Calculated properties

We ran PET-OMat-S+D3(BJ) (machine-learned potential) on a neutral P vacancy (V(P)) (next to 1 Al and 3 In) in indium gallium aluminum phosphide (In2Ga2AlP5) (space group Cm, #8) (30-atom host supercell, chemical potentials taken from the elemental phases) and found that its formation energy is 1.92 eV. We ran PET-OMat-S (machine-learned potential) on a neutral Ga vacancy (site 6 of 6) in Ga3PAs2 (space group P3m1) (36-atom cell, from the pure elements) and found that its formation energy is 3.14 eV. We ran SevenNet-l3i5+D3(BJ) (machine-learned potential) on a neutral O vacancy (site 2 of 3) in BaSrTi2O6 (space group Imm2) (30-atom cell, from the pure elements) (remark: doubtful) and found that its formation energy is 5.37 eV. We ran LDA on a neutral Se vacancy (V(Se)) (site 1 of 3) in Mo4S3Se3Te2 (space group Pm, #6) (24-atom host supercell, chemical potentials taken from the elemental phases) (remark: doubtful: it includes the strain energy of another functional's geometry) and found that its formation energy is 3.05 eV. We ran rev-vdW-DF2 on a neutral Ge antisite on the Sn site (Ge(Sn)) (next to 4 Ge) in ordered Sn0.25Si0.25Ge0.5 (space group P3m1, #156) (32-atom host supercell, chemical potentials taken from the elemental phases) (remark: doubtful: it includes the strain energy of another functional's geometry) and found that its formation energy is -0.27 eV. When a neutral Ge self-interstitial (Ge(i)) in α-quartz GeO2 (space group P3221, #154) (Ge-rich limit, 27-atom supercell) is calculated with PBE+D3 (remark: doubtful: it includes the strain energy of another functional's geometry), the formation energy is 2.64 eV. When a neutral Zn vacancy (V(Zn)) in intermetallic ZnAl2 (space group P-3m1, #164) (Zn-rich limit, 24-atom supercell) is calculated with PBE (remark: doubtful: it includes the strain energy of another functional's geometry), the formation energy is 0.32 eV. When a neutral C interstitial (C(i)) in cubic Laves phase SrRh2 (Sr-rich limit, 24-atom supercell) is calculated with optB88-vdW (remark: doubtful: it includes the strain energy of another functional's geometry), the formation energy is 0.04 eV. When a neutral Sb self-interstitial (Sb(i)) in rock salt YSb (space group Fm-3m, #225) (Y-rich limit, 32-atom supercell) is calculated with LDA (remark: doubtful: it includes the strain energy of another functional's geometry), the formation energy is 6.13 eV. When a neutral Se vacancy (next to 1 Mo and 2 W) in W2MoS4Se2 (space group Cm) (27-atom cell, from the pure elements) is calculated with PBE+D3(BJ), the formation energy is 2.83 eV. When a neutral O vacancy (site 1 of 4) in Re3MoO12 (space group P4/mmm) (32-atom cell, from the pure elements) is calculated with LDA (remark: doubtful: it includes the strain energy of another functional's geometry), the formation energy is 4.41 eV. When a neutral Ni-on-Pt antisite in FePtNi6 (space group Fm-3m) (32-atom cell, from the pure elements) is calculated with SevenNet-0 (machine-learned potential), the formation energy is 0.33 eV.